Ir3ZnAl2 in #123 / r2SCAN / computed SOC-corrected band gap: 0.00 eV